1. Ag3Al4Cu [No. 123]: PET-OMAD-S (machine-learned potential) formation energy from the elements -0.07 eV atom⁻¹
2. NiPtW2 [No. 47]: DFT (PBEsol) formation energy from the elements -0.09 eV atom⁻¹
3. CIrV2 [No. 160]: DFT (PBEsol) formation energy from the elements -0.59 eV atom⁻¹
4. Al4Pb [No. 87]: r2SCAN meta-GGA formation energy from the elements 0.28 eV atom⁻¹
5. Pd3Sn [No. 59]: DFT (PBEsol) formation energy from the elements -0.52 eV atom⁻¹
6. TeSe2 [R-3m]: r2SCAN+D3(BJ) formation energy from the elements 0.00 eV atom⁻¹
7. AlMgZr2 [No. 65]: DFT (PBEsol) formation energy from the elements -0.19 eV atom⁻¹
8. La6PSbSe4 [No. 12]: PET-OMat-S (machine-learned potential) formation energy from the elements -1.82 eV atom⁻¹
9. Pt2Rh2Ti3V [No. 69]: GAM (remark: not the ground state; doubtful) formation energy from the elements -0.57 eV atom⁻¹
10. chalcopyrite AuInTe2: PET-OMat-S (machine-learned potential) formation energy from the elements -0.25 eV atom⁻¹
11. F2LiO4Sb3 [No. 38]: r2SCAN+D4 (remark: doubtful: it includes the strain energy of another functional's geometry) formation energy from the elements -1.77 eV atom⁻¹
12. MoSi2-type Ti2Zn [I4/mmm]: SCAN formation energy from the elements -0.22 eV atom⁻¹
13. Zr2SnPtS8 [P3m1]: TM (remark: doubtful: it includes the strain energy of another functional's geometry) formation energy from the elements -1.07 eV atom⁻¹
14. AuCu3Pd2 [No. 123]: optPBE-vdW formation energy from the elements -0.12 eV atom⁻¹
15. NiRhRu [No. 107]: optB88-vdW formation energy from the elements 0.07 eV atom⁻¹
16. C5CrMoSi3 [No. 160]: HSE06 hybrid DFT formation energy from the elements 0.18 eV atom⁻¹
17. In2Ir [No. 123]: LAK formation energy from the elements -0.24 eV atom⁻¹
18. ZrNiSi [C2/m]: HSE06 hybrid DFT formation energy from the elements -0.87 eV atom⁻¹
19. Cd4SnSe2Te3 [R3m]: PET-OMAD-S (machine-learned potential) formation energy from the elements -0.34 eV atom⁻¹
20. AgTi5 [No. 187]: r2SCAN+SOC formation energy from the elements 0.05 eV atom⁻¹
21. AsAuS [No. 8]: MS2 (remark: doubtful: it includes the strain energy of another functional's geometry) formation energy from the elements 0.16 eV atom⁻¹
22. Ba2ZrTiO6 [Fm-3m]: DFT (PBEsol) formation energy from the elements -3.30 eV atom⁻¹
23. scandium disilicate [No. 14]: SevenNet-0 (machine-learned potential) formation energy from the elements -3.20 eV atom⁻¹
24. AlRbS2 [No. 40]: HSE06 hybrid DFT formation energy from the elements -1.43 eV atom⁻¹
25. Al2As8Ga5In [No. 160]: DFT (PBEsol) formation energy from the elements -0.32 eV atom⁻¹
26. Pd2GaAl2 [P-3m1]: SevenNet-l3i5 (machine-learned potential) formation energy from the elements -0.70 eV atom⁻¹
27. Ni3Ti5 [No. 123]: HSE06 hybrid DFT formation energy from the elements -0.27 eV atom⁻¹
28. InGa2BPN3 [Cm]: PET-OMAD-S (machine-learned potential) formation energy from the elements -0.22 eV atom⁻¹
29. Ni3PdSi2 [No. 99]: r2SCAN meta-GGA formation energy from the elements -0.53 eV atom⁻¹
30. ordered Cd0.75Zn0.25Se [No. 121]: WC (remark: doubtful: it includes the strain energy of another functional's geometry) formation energy from the elements -0.58 eV atom⁻¹
31. Sr4PBiO [I4mm]: DFT (PBEsol) formation energy from the elements -1.57 eV atom⁻¹
32. NbPt [No. 123]: AM05 formation energy from the elements -0.65 eV atom⁻¹